According to r2SCAN+rVV10, MnOs2O8 (space group P-1) has a mean atomic volume of 12.7 Å³ per atom.

According to r2SCAN+rVV10, Cu2HgSiTe3S (space group Cm) has a K_0 of 60 GPa.

At the r2SCAN meta-GGA level, RhPt3B2 (space group C2/m) shows an enthalpy of formation of -0.30 eV/atom.

At the r2SCAN meta-GGA level, ordered Hf1.5Ti0.5Cu (space group P4mm) shows a Hf 5d orbital occupancy per atom of 3.2, an occupied Hf 5d band center relative to the Fermi level of -1.87 eV, a Ti 3d orbital occupancy per atom of 2.9, an occupied Ti 3d band center relative to the Fermi level of -1.47 eV, a Cu 3d orbital occupancy per atom of 9.6 and an occupied Cu 3d band center relative to the Fermi level of -3.55 eV.